DFT results

alpha-cristobalite SiO₂ (101) surface, single silanol coverage 4.9 /nm², reaction O-SiMe2Cl* + O3 → O-SiMeCl(OOOMe)* (oxidant's insertion; following O-H* + SiMe2Cl2 → O-SiMe2Cl* + HCl; the grafted Si is bonded to one O of the surface), cell cross-section 1.63 nm² parallel to the surface by r2SCAN+rVV10 → change in activation energy on including ZPE, with the adsorbed state as the initial state 0.00 eV, ZPE correction to the apparent activation barrier, measured from the separated reactants 0.01 eV, zero-point energy correction to the adsorption energy before reaction 0.01 eV, zero-point vibrational energy (ZPVE) correction to the reaction energy of the product relative to the separated reactants 0.16 eV